Computed values

[r2SCAN on r2SCAN+rVV10 geometries] bare, unpassivated (10-10) GaN, surface Ga atom (bonded to 3 N, and to O of the adsorbate; level with the adsorbate-free surface's top heavy atom) beside intact adsorbed CoCp(CO)2, adsorbate coverage of 1.01 per nm²: ground-state Bader charge of Ga = 1.64 e, Ga Bader charge (core-hole state, incl. hole charge) = 1.92 e